{"formula": "KFe4Bi12", "sg": "Im-3", "xc": "r²SCAN", "atomic volume [Å³/atom]": 28.1}